Calculated properties

With PBE, we obtain for neutral Ga on the As site (site 4 of 4) in As4 Ga3 In3 Sb2 (P1) (supercell size: 24 atoms, reference: pure elements) (remark: doubtful: it includes the strain energy of another functional's geometry) an E_f of 1.62 eV. With r²SCAN, we obtain for a neutral Ge interstitial in Ge1 Si5 (I4̄m2) (supercell size: 30 atoms, chemical potential limit: Ge-rich) (remark: doubtful: it includes the strain energy of another functional's geometry) an E_f of 4.36 eV. With PBEsol, we obtain for a neutral Y interstitial in ordered YAl₀.₅In₀.₅N₂ (R3m) (supercell size: 32 atoms, reference: pure elements) (remark: doubtful) an E_f of 2.97 eV. Calculations on a neutral N interstitial in ordered Hf₀.₂₅Ti₀.₇₅N (R3̄m) (supercell size: 32 atoms, reference: pure elements) with PBEsol yield an E_f of 4.33 eV. Calculations on a neutral Ge vacancy (site 2 of 2) in GeSi2N4 (Pm) (42-atom cell, from the pure elements) with r²SCAN (remark: doubtful: it includes the strain energy of another functional's geometry) yield an E_f of 9.21 eV. Calculations on a neutral Te-on-Se antisite in CdZnSeTe (R3m) (28-atom cell, from the pure elements) with PBE yield an E_f of 0.48 eV. With PBEsol, we obtain for a neutral vacant As site (site 1 of 5) in ordered In₀.₈Al₀.₂As (Cm) (supercell size: 30 atoms, reference: pure elements) (remark: doubtful: it includes the strain energy of another functional's geometry) an E_f of 2.66 eV. With MACE-MPA-0+D3(BJ) (machine-learned potential), we obtain for a neutral vacant Nb site in I2 Nb1 O1 (P1) (supercell size: 32 atoms, reference: pure elements) an E_f of 4.00 eV. Calculations on a neutral vacant C site in C1 N1 Nb1 Ta1 (R3m) (supercell size: 28 atoms, reference: pure elements) with r²SCAN (remark: doubtful: it includes the strain energy of another functional's geometry) yield an E_f of 0.69 eV. With PBEsol, we obtain for neutral interstitial Li in pyrite-type PtP₂ (Pa3̄) (supercell size: 24 atoms, chemical potential limit: Pt-rich) an E_f of 1.79 eV. With LAK, we obtain for a neutral vacant I site in C2 I1 Y3 (P3̄m1) (supercell size: 24 atoms, reference: pure elements) (remark: doubtful: it includes the strain energy of another functional's geometry) an E_f of 2.97 eV. With MACE-MPA-0 (machine-learned potential), we obtain for a neutral vacant N site (site 2 of 2) in β-Ge₃N₄ (supercell size: 28 atoms, chemical potential limit: N-rich) an E_f of 1.94 eV. With PET-MAD-S 1.6 (machine-learned potential), we obtain for a neutral vacant Si site (site 3 of 5) in Co3 Ni2 Si10 (C2/m) (supercell size: 45 atoms, reference: pure elements) an E_f of 1.21 eV. With PBE+D3(BJ), we obtain for a neutral vacant P site in ordered AlP₀.₅As₀.₅ (R3m) (supercell size: 28 atoms, reference: pure elements) (remark: doubtful: it includes the strain energy of another functional's geometry) an E_f of 4.47 eV. Calculations on a neutral Rh-on-Ni antisite in RhNiAs (P4/nmm) (24-atom cell, from the pure elements) with PBEsol yield an E_f of 0.35 eV. With PBE, we obtain for neutral S on the Te site (next to 3 Sb) in a sheet of S2 Sb2 Sn1 Te2 (-0.5% in-plane biaxial strain, 28-atom supercell, referenced to the pure elements) an E_f of -0.15 eV.